When rhombohedral O9 Se4 in R-3 ((0001) plane strained biaxially by -3%) is calculated with DD-PBE0, the computed direct gap Eg,dir is 3.615 eV.